DFT (r2SCAN) predicts that V_In near the a-HfO2/a-In2O3 interface (3.0 Å into the amorphous In2O3 from interface 1) (remark: one site in one model; one charge is only metastable; the glass itself may hold the carrier; includes a wider rearrangement of the stack; the same calculation in HSE06 missed its lab check) has an E_t − E_v (-1/-2), a-In2O3 of 2.07 eV and an E_t − E_v (-1/-3), a-In2O3 of 1.24 eV.